Crystal  Symmetry  Functional  Result
TiLi  P4/nmm  hybrid DFT (HSE06)  volume per atom 18.9 A^3/atom
Zr2S  P-3m1, no. 164  DFT (r2SCAN)  c13 100.7 GPa; c33 200.4 GPa; c44 75.69 GPa; isotropic Poisson ratio (VRH) 0.316; longitudinal sound speed in the polycrystalline material 5.822 km/s; polycrystalline shear wave velocity 3.018 km/s
Pb3Hg5S6Se2  P3m1  SG4  electronic density of states near the Fermi level (within about 0.4 eV) 0.150 states/eV per atom
Y3PS2  P-3m1  vdW-DF3-opt2  volume per atom 21.3 A^3/atom